HISS predicts that HfRuIrSi2 (I-4m2) has a c33 of 424.8 GPa, a c44 of 99.30 GPa, a ν_H of 0.283, a v_L (polycrystal) of 5.846 km/s, a S-wave velocity of the polycrystalline material of 3.213 km/s and an elastic-constant Debye temperature T_D of 431.8 K.
DFT (PBEsol) predicts that AlPtZr (P63/mmc, hexagonal) has a c33 of 172.0 GPa, a c44 of 38.76 GPa, a ν_H of 0.344, a v_L (polycrystal) of 4.738 km/s, a S-wave velocity of the polycrystalline material of 2.312 km/s and an elastic-constant Debye temperature T_D of 301.7 K.
DFT (PBEsol) predicts that Mg2CaP2 (P-3m1, trigonal) has a c33 of 99.11 GPa, a c44 of 48.76 GPa, a maximum phonon frequency at Γ (simulation cell) of 327.6 cm-1, a ν_H of 0.209, a v_L (polycrystal) of 7.072 km/s and a S-wave velocity of the polycrystalline material of 4.290 km/s.
hybrid DFT (HSE06) gives BiAl2Se (R-3m, rhombohedral) a c33 of 90.22 GPa, a c44 of 32.33 GPa, a ν_H of 0.323, a v_L (polycrystal) of 3.930 km/s, a S-wave velocity of the polycrystalline material of 2.008 km/s and an elastic-constant Debye temperature T_D of 236.6 K.
DFT (PBEsol) gives Nb4V (R-3m, rhombohedral) a c33 of 203.2 GPa, a c44 of 46.21 GPa, an orientationally averaged unscreened plasma frequency of 7.307 eV, a ħω_p,ab of 7.176 eV, a c-axis Drude plasma frequency of 7.564 eV and a direction-averaged ρλ of 4.676 10⁻¹⁶ Ω m².
hybrid DFT (HSE06) gives AlGa2ZnBa (I-4m2, tetragonal) a c33 of 90.91 GPa, a c44 of 54.85 GPa, a ν_H of 0.185, a v_L (polycrystal) of 4.479 km/s, a S-wave velocity of the polycrystalline material of 2.785 km/s and an elastic-constant Debye temperature T_D of 324.3 K.
DFT (PBEsol) predicts that Ga2ZnPdY (I-4m2, tetragonal) has a c33 of 152.4 GPa, a c44 of 44.80 GPa, an orientationally averaged unscreened plasma frequency of 5.572 eV, a ħω_p,ab of 5.372 eV, a c-axis Drude plasma frequency of 5.950 eV and a direction-averaged ρλ of 10.94 10⁻¹⁶ Ω m².
DFT (PBEsol) predicts that MoGeO2 (R-3m, rhombohedral) has a c33 of 408.7 GPa, a c44 of 48.25 GPa, a ν_H of 0.278, a v_L (polycrystal) of 6.154 km/s, a S-wave velocity of the polycrystalline material of 3.410 km/s and an elastic-constant Debye temperature T_D of 498.4 K.
DFT (PBEsol) gives Mg3Ir2RhGa3 (P-62m) a c33 of 174.4 GPa, a c44 of 55.16 GPa, a ν_H of 0.312, a v_L (polycrystal) of 4.763 km/s, a S-wave velocity of the polycrystalline material of 2.491 km/s and an elastic-constant Debye temperature T_D of 334.0 K.
hybrid DFT (HSE06) predicts that SrNb2Ir2 (I4/mmm) has a c33 of 181.8 GPa, a c44 of 50.39 GPa, a ν_H of 0.321, a v_L (polycrystal) of 4.646 km/s, a S-wave velocity of the polycrystalline material of 2.388 km/s and an elastic-constant Debye temperature T_D of 288.4 K.
HISS gives AgLaN (P4/nmm, tetragonal) a c33 of 143.6 GPa, a c44 of 47.59 GPa, a ν_H of 0.257, a v_L (polycrystal) of 4.617 km/s, a S-wave velocity of the polycrystalline material of 2.642 km/s and an elastic-constant Debye temperature T_D of 328.7 K.
DFT (PBEsol) predicts that Al2Pd4YCa (P-6m2, hexagonal) has a c33 of 101.6 GPa, a c44 of 36.07 GPa, a ν_H of 0.316, a v_L (polycrystal) of 4.440 km/s, a S-wave velocity of the polycrystalline material of 2.305 km/s and an elastic-constant Debye temperature T_D of 289.9 K.
DFT (PBEsol) predicts that MgZnC2N4 (R-3m) (1 + 1 superlattice) has a c33 of 397.1 GPa, a c44 of 5.65 GPa and a ν_H of 0.386.
DFT (PBEsol) gives GaGeSb (R-3m, rhombohedral) a c33 of 116.0 GPa, a c44 of 26.77 GPa, a ν_H of 0.267, an empirically predicted hardness H_V of 4.545 GPa, a v_L (polycrystal) of 4.158 km/s and a S-wave velocity of the polycrystalline material of 2.344 km/s.
DFT (PBEsol) predicts that Y2VBiO8 (I-4m2) has a c33 of 275.9 GPa, a c44 of 32.49 GPa, a ν_H of 0.352, a v_L (polycrystal) of 5.759 km/s, a S-wave velocity of the polycrystalline material of 2.752 km/s and an elastic-constant Debye temperature T_D of 379.2 K.
DFT-LDA predicts that LiGeP (R3m, rhombohedral) has a c33 of 55.41 GPa, a c44 of 17.84 GPa, a ν_H of 0.236, a v_L (polycrystal) of 5.012 km/s, a S-wave velocity of the polycrystalline material of 2.945 km/s and an elastic-constant Debye temperature T_D of 369.8 K.